Calculated properties

Compound & Space group & System & Method & Shortest Cr–Cr distance [Å] \\
\hline
CrIn7Ni8 & Fd-3m & dopants on mutually distant sites & r2SCAN & 5.359 \\